- AlInGa4Te3S3 (space group Cm, #8): SCAN+rVV10 energy relative to the composition-weighted average of In2Ga4Te3S3 and Al2Ga4Te3S3 in their Cm forms -15.90 meV atom⁻¹